DFT results

PBEsol gives Hg$_{4}$SeS$_{2}$Te [Pm] a highest zone-center phonon frequency of the computed cell of 248.5 cm⁻¹ and a mixing energy relative to Hg$_{4}$S$_{3}$Te and Hg$_{4}$Se$_{3}$Te in the Amm2 structure of 4.225 meV/atom.

r2SCAN gives Ba2CaTa2O8 [R-3m] a highest zone-center phonon frequency of the computed cell of 916.2 cm⁻¹.

r2SCAN gives KLiNb$_{2}$O$_{6}$ [R3] a highest zone-center phonon frequency of the computed cell of 918.3 cm⁻¹.

r2SCAN gives K$_{3}$OI [P4/mmm] a highest zone-center phonon frequency of the computed cell of 278.1 cm⁻¹.

rVV10 gives CdS [P3$_{2}$21] a highest zone-center phonon frequency of the computed cell of 281.6 cm⁻¹.

r2SCAN+D3(BJ) gives Zn4TeSeCl4 [C2/m] (remark: doubtful: the cells may differ in a second way, such as a distortion that only some of them made, so their differences needn't come from the stated change) a highest zone-center phonon frequency of the computed cell of 281.0 cm⁻¹.

vdW-DF3-opt1 predicts that NaLi$_{3}$HfS$_{4}$ [P$\bar{4}$3m] (remark: doubtful) has a highest zone-center phonon frequency of the computed cell of 447.2 cm⁻¹.

r2SCAN gives In$_{5}$As$_{2}$PSO$_{2}$ [Pmm2] (remark: doubtful: differences from other cells or methods may come from unequal k-meshes, smearings or other settings) a highest zone-center phonon frequency of the computed cell of 508.6 cm⁻¹.